Simulation summary

tetragonal GePb₄Te₅ [I4, no. 79] by r2SCAN+rVV10 → harmonic average of the effective mass of holes over crystal directions 0.156 mₑ
triclinic AsBiCdO₅ [P1̄, no. 2] by LAK → harmonic average of the effective mass of holes over crystal directions 2.411 mₑ
orthorhombic LaO₂SSc [Cmcm, no. 63] by r2SCAN → harmonic average of the effective mass of holes over crystal directions 0.712 mₑ
Sr2TiPtO6 [I4/m] by r2SCAN (remark: doubtful) → harmonic average of the effective mass of holes over crystal directions 1.835 mₑ
monoclinic In₂Se₂Te₆Zn₅ [Cm, no. 8] by r2SCAN → harmonic average of the effective mass of holes over crystal directions 0.313 mₑ, ΔH_mix relative to Zn₅In₂Se₈ (I4̄m2) and Zn₅In₂Te₈ (I4̄m2) 14.41 meV atom⁻¹
rhombohedral MgBi₂Te₄ (magnesium bismuth telluride) [R3̄m, no. 166] by r2SCAN+D3(BJ) → harmonic average of the effective mass of holes over crystal directions 0.362 mₑ
orthorhombic BiClSe [Pnma, no. 62] by r2SCAN+D3(BJ) → harmonic average of the effective mass of holes over crystal directions 1.204 mₑ
trigonal Al₄As₃P [P3m1, no. 156] by r2SCAN+rVV10 → harmonic average of the effective mass of holes over crystal directions 0.354 mₑ